DFT results

compound & space group & method & volume [Å³/atom] \\
\hline
Ru2TaAl & P4/mmm & DFT-r2SCAN & 14.5 \\
C11H11ClN2O & P21 & r2SCAN+rVV10 & 9.5 \\
Gd3AlC & Pm-3m & DFT-r2SCAN & 24.2 \\
CrV2O6 & P42/mnm & r2SCAN+U & 9.8 \\
MnSn2Se3 & Pnma & r2SCAN+rVV10 & 26.9 \\
LaMgAu4Sn2 & R-3m & DFT-r2SCAN & 21.6 \\
Ta2FePd & P4/mmm & DFT-r2SCAN & 15.3 \\
CaBi2O4 & Fdd2 & DFT-r2SCAN & 16.5 \\